Calculated properties

compound	space group	system	functional	remark	total magnetic moment per cell [μB]	maximum atom-resolved spin moment [μB]
In6P2As3Sb	P-4m2	neutral In-on-As antisite (site 2 of 2), 24-atom cell	r2SCAN+rVV10	doubtful: the moment doesn't fit the electron count, so bands are partly filled on this k-mesh	0.962	0.144